crystal, space group, case, functional, remark, result
reactant complex (RC) for the insertion reaction IrH(CO)4 + SiCl2 → Ir(SiHCl2)(CO)4 in the gas phase, -, singlet, ωB97X-D3(BJ), -, Ir-H distance (bond that the reaction breaks) 1.62 Å; Ir-H Mayer bond order (bond that the reaction breaks) 0.76; Ir-Si distance (bond that the reaction forms) 2.84 Å; Ir-Si Mayer bond order (bond that the reaction forms) 0.29; Si-H distance (bond that the reaction forms) 3.21 Å; Si-H Mayer bond order (bond that the reaction forms) 0.00
bare Cu(111), -, "band of the antisymmetric C-H stretch of CH3 bonded to N (2 modes per cell) at the reacting site after the step SiMe3(NMe2) → SiMe3* + NMe2*, 0.9 nm² cell", r²SCAN+rVV10, such values missed their lab check in r2SCAN+rVV10; the product may have lower forms, harmonic wavenumber of the band's lowest mode 2993 cm-1; harmonic wavenumber of the band's highest mode 3005 cm-1
PtAl2, Fm-3m, "free-standing 1.15 nm diameter [100] nanowire, 36 atoms per repeat, as Al24Pt12", PBEsol + non-self-consistent spin-orbit coupling on rescaled r²SCAN geometries, partly reconstructed from the ideal cut, density of states at the Fermi level 0.346 states/(eV atom)
reaction AlCpCl2* → AlCl2* + (Cp)* on Al-terminated NiAl(100), -, -, harmonic transition-state theory on optB88-vdW//rev-vdW-DF2, the same calculation in rev-vdW-DF2 missed its lab check on barriers, "log10 of the backward rate constant in s⁻¹ (300 °C, per site at unit coverages) 7.9; log10 of the reaction probability per collision from the gas (300 °C) 0.0"
the aqueous cleavage of the Si-Si bond of SiH(SiH3)2-SiH3 (a cluster model of silicon) by water, -, "no further explicit waters, etchant at 1 mol/L, direct path with no adduct", LC-ωPBE-D3(BJ)/SMD//B3LYP-D4, this method missed its lab check, "Gibbs energy barrier at 25 °C (largest rise from the reactants or any minimum reached first) 196.9 kJ/mol; log10 of the Eyring rate per bond in s⁻¹ (25 °C, in pure water) -21.7"
monoclinic ZrO2, P21/c, "Cl on O's site next to Si on Zr's site, charge 0, spin 1/2, on the O site with 3 Zr at a mean 2.09 Å, about C1 symmetry, nucleus: Zr with 7 O at 2.07 to 2.27 Å, 3.18 Å from the atom with the most spin", r²SCAN on HSE06 geometries, this charge is never the stable one, net spin on the atom (in its Voronoi cell) 0.173 electrons
SiO2 (silica), "P4_2/mnm, No. 136", "cleavage fracture on (001) planes, rutile-type structure, cut between atomic planes 1.33 Å apart, with Si and O outermost on both sides", HSE06 on r²SCAN geometries, not checked against measurements; may depend on the slab's thickness, "relaxed work of separation (both faces together, in the 1×1 cell) 5.68 J/m²"
gas-phase ligand exchange Rh(EtCp)(chd) + AlCl3 → Rh(chd)Cl + Al(EtCp)Cl2, -, "chd: 1,3-cyclohexadiene", ωB97X-D3(BJ), -, Rh-C distance (reacting bond in the first reactant) 2.21 Å; Rh-C Mayer bond order (reacting bond in the first reactant) 1.84; Hirshfeld charge on the Rh in the first reactant 0.33 e; Al-Cl distance (reacting bond in the second reactant) 2.07 Å; Al-Cl Mayer bond order (reacting bond in the second reactant) 1.27; Hirshfeld charge on the Al in the second reactant 0.54 e